DFT results

Within transition-state theory on RPBE//r²SCAN+rVV10, the reaction SiH3Cl(g) → SiH3* + Cl* (dissociative adsorption) at two neighbouring rebonded atoms at a step's foot (bare Si and bare Si) on otherwise H-covered Si(001)-2×1 with rebonded SB steps (4.73 nm² cell) (remark: r2SCAN+rVV10 missed its lab check on barriers) is found to have a log10(rate/s⁻¹) per free site from the gas at 1 Torr, 400 °C of -1.0, a log10(rate/s⁻¹) per free site from the gas at 1 Torr, 600 °C of -0.3, a log10(rate/s⁻¹) per free site from the gas at 1 Torr, 800 °C of 0.3 and a log10(rate/s⁻¹) per free site from the gas at 1 Torr, 1000 °C of 0.7.